Computed values

Task: estimate the harmonic transition-state theory on r²SCAN+rVV10//rev-vdW-DF2 result for CH3CH2OH(a) → CH3CHOH(a) + H(a) on the Mo(110) surface with a preadsorbed oxygen density of 10.7 atoms/nm² (A = 1.12 nm²) (remark: the same calculation in rev-vdW-DF2 missed its lab check on clean surfaces' barriers; the layer has a lower arrangement that the search missed).
Answer: lg(k_fwd/s⁻¹) at 200 °C 0.1, lg(k_fwd/s⁻¹) at 300 °C 2.2 and lg(k_fwd/s⁻¹) at 400 °C 3.7